MnCO3 (P2/c), Sn_C, 1 of 6 replaced by LDA (remark: not the ground state; doubtful: it includes the strain energy of another functional's geometry) => energy of substitution 1.58 eV
Ba3LaS4 (P2/c) by HISS => density of states within about 0.4 eV of the Fermi energy 0.255 states/eV per atom
SnPt4(001) surface (Imma), 7.3-Å-thick slab by HSE06 => work function φ 4.96 eV
Y4NiPd3As4 (Pm) by SevenNet-l3i5 (machine-learned potential) => formation energy per atom -1.16 eV per atom